DFT results

We ran HISS on a (101̄0)-oriented Mg₃Y₃Zn₂Al surface (P6̄2m) (13.1-Å-thick slab) and found that its calculated band gap is 0.00 eV.
We ran HSE06 on Ca₃WO₆ (R3̄) and found that its lattice constant a is 9.354 Å and its lattice constant c is 10.99 Å.
When NiAgCu₄Al₂ (R3m) is calculated with EAM (force field), the lowest optical phonon at the zone centre (negative if imaginary) is 65.06 cm⁻¹.
We ran r2SCAN on the (010) surface of Cd3HgS3Se (Cm) (6.3 Å film) and found that its surface energy is 0.36 J/m2.